formula, method, nearest-neighbour C_ads–Rh_surf distance [angstrom], nearest-neighbour O_ads–Rh_surf distance [angstrom], max. C-C bond length (adsorbate) [angstrom], d(C–H) in the adsorbate [angstrom], d(C–O) in the adsorbate [angstrom]
CCHCHCO adsorbate on Rh(211), rev-vdW-DF2, 1.99, 2.12, 1.49, 1.10, 1.28